1. Na2Ti4Cr2O13 [C2/m]: PBE+U V/N 12 Å3/atom
2. AsCa3Cl3 [Pm-3m, No. 221]: DFT-LDA V/N 25 Å3/atom